Simulation summary

Task: estimate the PBEsol result for tetragonal intermetallic V5Al4(110) (space group No. 139) (t_film = 6.1 Å).
Answer: near-Fermi-level density of states (DOS, window half-width ≈ 0.2 eV) 0.732 states/eV per atom

Q: What does r2SCAN-L give for Tl2RuCl2Br4 (space group C2/m)?
A: The near-Fermi-level density of states (DOS, window half-width ≈ 0.2 eV) is 0.321 states/eV per atom, the spin polarization near E_F is -98.78 % and the maximum local spin moment is 1.445 μ_B.